DFT results

Task: estimate the r2SCAN+rVV10 result for R-3c AlF3(0001) with a R-3m Sb(0001) overlayer.
Answer: minimum distance across the interface d_min 3.14 Å and interface dipole -0.39 eV

Task: estimate the r2SCAN+rVV10 with HSE06 band edges result for the Pmmn Cu3Al(100)/F-43m AlSb(111)B contact (remark: this method failed a lab check: a barrier's change between two metals on one substrate).
Answer: barrier height ΦBn 1.12 eV and barrier height ΦBp 0.43 eV